Simulation summary

Ca2NiCu4Ga3 (space group P-4m2)
functional: r²SCAN
lightness in the CIE L*a*b* color space: 87
CIE a*: 0.00
yellowness (b*): 5
C* value in CIELAB color space: 5

LaMgAg2Al2 (space group P-3m1)
functional: r²SCAN
formation energy from the elements: -0.31 eV per atom

YAu2Zn4 (space group Cmmm)
functional: r²SCAN
unscreened Drude plasma frequency ħω_p: 6.79 eV
smallest eigenvalue of the unscreened plasma frequency tensor: 5.15 eV
first (lowest) plasmon energy: 11.98 eV
plasmonic quality factor −ε1/ε2 at 633 nm: 0.41
opaque-surface solar absorptance α_sol: 27 %
luminous transmittance of a 10 nm thick film: 24 %

LiInRh4O8 (space group F-43m)
functional: r²SCAN
number of 2p electrons per oxygen atom in filled states: 4.9
occupied O 2p band center relative to the valence band maximum: -4.69 eV

C12H7CeN2O7 (space group Cc)
functional: r²SCAN+rVV10
net magnetic moment μ: 0.03 μB per atom

RbSH·H2O (space group Cmc21)
functional: r²SCAN+rVV10
main component Vzz of the EFG tensor at Rb: 1.22 ×10²¹ V/m²
asymmetry parameter of the electric field gradient at Rb: 0.87
magnitude of CQ(Rb): 3.93 MHz
maximum rubidium nuclear quadrupole resonance (NQR) frequency: 2.20 MHz
main component Vzz of the EFG tensor at O: -12.6 ×10²¹ V/m²
asymmetry parameter of the electric field gradient at O: 0.82

Ba4Sb2SiSe11 (space group Cmc21)
functional: r²SCAN+rVV10
electron DOS mass mde: 1.3 m0
300 K effective density of conduction-band states NC: 3.6e+19 per cm³
spacing of the two lowest CBs: 0.00 eV
mh*: 1.0 m0
mh* (DOS): 1.4 m0
NV (300 K): 4.1e+19 per cm³

Pt2ZrAl (space group P63/mmc)
functional: r²SCAN
Pt–Al nearest-neighbor distance: 2.58 Å
Pt–Zr nearest-neighbor distance: 2.84 Å

C14H12S6 (space group C2/c)
functional: r²SCAN+rVV10
average Bader charge of C: -0.13 e
average Bader charge of H: 0.04 e
average Bader charge of S: 0.22 e

La4FeOS6 (space group Cm)
functional: r²SCAN
ratio of bulk modulus to shear modulus: 2.95
speed of sound (longitudinal): 4.50 km s⁻¹
transverse speed of sound: 2.18 km s⁻¹
mean acoustic wave velocity: 2.44 km s⁻¹
Debye temp.: 257 K
minimum lattice thermal conductivity κ_min: 0.61 W m-1 K-1

Pt2IrS6 (space group C2/m)
functional: r²SCAN+rVV10
average Bader charge of Pt: 0.52 e
average Bader charge of Ir: 0.65 e
average Bader charge of S: -0.28 e

Ba2Ag2Se3 (space group C2/m)
functional: r²SCAN+rVV10
me*[010]: 0.21 m0
electron effective mass me* at 20° to [101]: 0.23 m0
electron effective mass me* at 5° to [10−1]: 0.29 m0